Computed values

CrGa4 (C2/m), (001) biaxial strain, ε = -1%; PET-OMat-S (machine-learned potential) (remark: doubtful: it relaxed to a cell whose proportions differ from the given one's by over 8%); energy relative to the unstrained cell: 1.519 meV/atom; mean in-plane stress, positive in tension: -1.628 GPa
In4S3Se3 (R32), -1.2% biaxial strain in the (10-10) plane; DFT-r2SCAN; energy relative to the unstrained cell: 2.191 meV/atom; mean in-plane stress, positive in tension: -1.215 GPa